Simulation summary

r²SCAN run on 4H-SiC, nearest-neighbor Mg_{Si}–Si_{C} pair, on the quasi-cubic site of C and the quasi-cubic site of Si, net spin 1 μB at charge +3 and 2 μB at charge +2 (remark: it has rearranged away from the named sites; one charge is never the lowest (negative U); such values missed their lab check) finished: Franck–Condon energy E_FC in final charge state +3, from the ground-state geometry of initial charge state +2 = 0.45 eV, Franck–Condon energy E_FC in final charge state +2, from the ground-state geometry of initial charge state +3 = 0.65 eV
r²SCAN run on α-quartz SiO2 (space group P3221), Hf on Si's site next to Mg on Si's site, in its lowest form at each charge (remark: the supercell may bias an open shell's anisotropy; depends on the cell's size; not checked against measurements) finished: ∂E^f/∂ε_biax, (001) plane, tensile ε > 0, q = -1, E_F = VBM = -180 meV/%, rate of change of the formation energy with uniaxial-stress tensile strain along [100], q = -1, Fermi energy at the valence band edge, lowest value over orientations = -117 meV/%, formation energy change per unit tensile strain under [100] uniaxial stress, highest value over orientations, q = -1, E_F at the valence band maximum = -52 meV/%
HSE06 on r²SCAN geometries run on amorphous In-Ga-O with In:Ga = 1:2, H atom (of a hydroxyl; nearest O at 1.002 and 1.65 Å; its O has Ga at 1.98 Å (which has 5 O), In at 2.16 Å (6 O), In at 2.51 Å (7 O)) at interstitial H (charge +1; as a hydroxyl; nearest metals Ga at 2.3 Å, Ga at 2.4 Å, In at 2.5 Å, Ga at 3.0 Å and In at 3.0 Å) (remark: such values missed their lab check, which had only other elements; a learned potential made the glass) finished: ²H C_Q = 0.187 MHz, electric field gradient asymmetry parameter = 0.12
r²SCAN run on single Ti impurity in carbon-doped silicon oxide (SiCOH) with 25% CH2 bridging, charge state +2, averaged over the lowest-energy site in each cell (remark: this method missed its lab check; the glass is a bond-switching model) finished: nearest-neighbour distance from Ti = 2.18 Å
r²SCAN+rVV10 run on Si2N2O in non-crystalline form, reaction Si-N + H2S → Si-SH + H-N of one molecule with one Si-N bond, cleavage of one 1.72 Å bond selected for a low-lying TS, attacked Si coordinated to 1 O and 3 N, departing N to 3 Si at 87° and 122° relative to the cleaved bond (remark: a learned potential made the glass; the attacked bond doesn't fully break) finished: change in zero-point energy on reaction (from the free molecule and the empty glass) = 0.17 eV
PBEsol on HSE06 geometries run on HfZrO4 (space group Pc, No. 7), nearest-neighbor Mg_{Hf}–H_{i} pair, polar orthorhombic phase, Hf and Zr in alternate (001) planes, charge 0, spin 1/2, about C1 symmetry, nucleus: Zr with 7 O at 2.02 to 2.28 Å, 2.27 Å from the atom with the most spin (remark: this charge is never the stable one; the isotropic part is numerically unsure by about 3 MHz; the isotropic part lacks core polarization) finished: isotropic ⁹¹Zr HFCC = 6.71 MHz
PBEsol on r²SCAN geometries run on IrAl (space group Pm-3m, No. 221), Pd_{Al} defect (remark: not checked against measurements; may not be converged with the cell's size) finished: dissolution energy of Pd with elemental bulk Pd and Al as reference states = 1.93 eV
r²SCAN run on NbAl3 (space group I4/mmm, No. 139), Fe_{Al} defect, energetically preferred site among the inequivalent ones (remark: not checked against measurements) finished: dissolution energy of Fe with elemental bulk Fe and Al as reference states = 1.16 eV